Computed values

formula  symmetry  case  observed  method  remark  result
K₄N₆O₁₂Ru  R3̄  neutral vacant potassium site (Va_K) (site 2 of 2), calculated in a cell of 46 atoms  -  HSE  -  calculated widest gap near the Fermi level 2.615 eV; calculated gap between filled and empty levels 1.390 eV; net spin moment of the cell 1 μB; largest spin moment on one atom 0.850 μB
tetragonal GeO₂  -  bismuth-for-germanium substitution (Bi_Ge), 1/8 substitution  undoped GeO2 (rutile, P42/mnm): optical gap 5.35 eV (direct-allowed transition)  HSE  doubtful: a missing or small moment may come from starting with too little spin, or none  calculated widest gap near the Fermi level 1.390 eV; calculated gap between filled and empty levels 0.000 eV; net spin moment of the cell 0.000 μB; largest spin moment on one atom 0.000 μB
ordered Mg₀.₂Cd₀.₄Hg₀.₄Te  Cm  -  -  HSE  -  calculated widest gap near the Fermi level 1.110 eV; calculated gap between filled and empty levels 1.110 eV
Br₅Cs₂Tl₃  C2/m  indium-for-thallium substitution (In_Tl) (6-fold site), 1/9 substitution  -  HSE  -  calculated widest gap near the Fermi level 3.359 eV; calculated gap between filled and empty levels 3.359 eV
ordered Si₀.₅Ge₀.₅  Pmmn  neutral lithium interstitial defect (Liᵢ), calculated in a cell of 32 atoms  Si0.5Ge0.5 (alloy, amorphous): optical gap 1.45 eV (film, hydrogenated a-Si,Ge:H, about 50 at.% Ge, glow discharge, Tauc plot)  r²SCAN  -  calculated widest gap near the Fermi level 0.314 eV; calculated gap between filled and empty levels 0.000 eV
Cs₂F₆GaRb  Fm3̄m  neutral cesium on the rubidium site (Cs_Rb), calculated in a cell of 40 atoms  -  DSH  -  calculated widest gap near the Fermi level 11.90 eV; calculated gap between filled and empty levels 11.90 eV
β-BaO₁₄P₄V₂  -  chlorine-for-oxygen substitution (Cl_O) (site 5 of 7), 1/28 substitution  -  r²SCAN  -  calculated widest gap near the Fermi level 1.191 eV; calculated gap between filled and empty levels 0.027 eV
Ca3STe2  P63/mmc  neutral Te-on-S antisite, 36-atom cell  -  DD-RSH-CAM  -  calculated widest gap near the Fermi level 2.866 eV; calculated gap between filled and empty levels 2.866 eV